Q: What does r²SCAN+rVV10 shifted to the HSE06 gap give for Cs2CaZn2S4 in #12?
A: The direct absorption edge (α = 1 μm⁻¹) is 3.84 eV, the calculated absorption edge offset above E_g is 0.13 eV, the direct absorption edge (α = 10 μm⁻¹) is 4.73 eV, the absorption coefficient at 589 nm from direct transitions is 0.00 per μm and the ideal PCE at 0.5 μm absorber thickness (direct transitions only) is 0.3 %.